{"compound": "Pt adsorbed on free-standing single-layer 2H-MoSe2", "method": "rev-vdW-DF2", "remark": "not checked against measurements", "neutral-state formation energy with face-centred cubic platinum as the reference phase [eV]": 2.94}
{"compound": "N_Se defect in freestanding single-layer 2H-WSe2 at −2% biaxial strain", "method": "rev-vdW-DF2", "remark": "not checked against measurements", "E_f(q = 0), N2 gas and solid Se references [eV]": 0.84}